Calculated properties

Compound & Symmetry & Method & Result \\
\hline
triclinic Li$_{6}$TcO$_{6}$ & P-1 & r²SCAN & heat of formation -1.94 eV atom⁻¹ \\
CsCl-type CaCd & - & r²SCAN & K$_{0}$ 35 GPa \\
orthorhombic AgPdSbSe$_{3}$ & P2$_{1}$2$_{1}$2$_{1}$ & r2SCAN+rVV10 & B/G 3.06; longitudinal sound velocity 2.82 km s⁻¹; shear-wave speed c$_{s}$ 1.34 km s⁻¹; average sound velocity 1.51 km s⁻¹; Debye temperature T$_{D}$ 157 K; κ$_{min}$ 0.37 W/(m K) \\
trigonal TlCaMnCl$_{6}$ & P-3 & r2SCAN+U+rVV10 & mean atomic spin moment of manganese including its induced spin density 5 μ_B \\
tetragonal GeS$_{2}$ & P4$_{2}$/nmc & r2SCAN+rVV10 shifted to the HSE06 gap & calculated energy difference ΔE (absorption onset minus band gap) 0.33 eV; E$_{onset}$ (direct absorption, α = 10/μm) 4.32 eV; α$_{dir}$(589 nm) 0.00 per μm; ideal solar cell efficiency for a 0.5 μm thick absorber with direct absorption only 9.6 % \\
Ra2MnZrO6 & Fm-3m & r2SCAN+U shifted to the HSE06 gap & E$_{onset}$ (direct absorption, α = 10/μm) 3.34 eV; α$_{dir}$(589 nm) 0.00 per μm; ideal solar cell efficiency for a 0.5 μm thick absorber with direct absorption only 2.8 % \\
triclinic C$_{26}$H$_{32}$B$_{2}$N$_{2}$P$_{2}$ & P-1 & r2SCAN+rVV10 shifted to the HSE06 gap & index of refraction at 589 nm along a principal axis tilted 18° from a 1.63; refractive index at 589 nm at 26° to the c axis 1.85; refractive index for 589 nm light polarised at an angle of 37° to the b-axis 1.91 \\
triclinic C$_{18}$H$_{20}$N$_{2}$NiO$_{4}$ & P-1 & r2SCAN+rVV10 & elastic shear modulus 5.6 GPa; E 14.9 GPa; Poisson's ratio σ 0.33; crystal density 1.69 g/cm³; bulk modulus under hydrostatic loading 13.6 GPa; A$_{U}$ 3.7 \\
monoclinic CdFe(SO$_{4}$)$_{2}$ & C2/m & r2SCAN+U & calculated E$_{gap}$ 3.09 eV \\
monoclinic La$_{4}$AuSe$_{3}$ & P2/c & r2SCAN+rVV10 & La 5d PDOS at E$_{F}$ (states/eV/La atom) 1.03; La 4f PDOS at E$_{F}$ (states/eV/La atom) 0.14; Au 5d PDOS at E$_{F}$ (states/eV/Au atom) 0.074; Se 4p PDOS at E$_{F}$ (states/eV/Se atom) 0.076 \\
monoclinic Mn(SO$_{4}$)F & C2/c & r2SCAN+U & maximum spin moment within an atomic sphere 3.36 μ_B; relative energy of the lowest-lying non-altermagnetic spin structure (lowest altermagnet taken as zero) -16 meV per magnetic atom \\
orthorhombic ScNiZn$_{2}$ & Cmcm & r²SCAN & Ni quadrupolar coupling constant C$_{Q}$ (absolute value) 20.8 MHz; highest ν$_{NQR}$(Ni) 10.4 MHz; zz component of the Zn electric-field-gradient tensor in its principal axis system -2.91 ×10²¹ V/m²; Zn quadrupolar asymmetry parameter η$_{Q}$ 0.73; Zn quadrupolar coupling constant C$_{Q}$ (absolute value) 8.59 MHz; highest ν$_{NQR}$(Zn) 2.37 MHz \\